Si: silicon with 1 As and 1 B added, and 1 Si removed, in charge state −1, structure 4d6c38; PBEsol; E − E<sub>start</sub>: -0.68 eV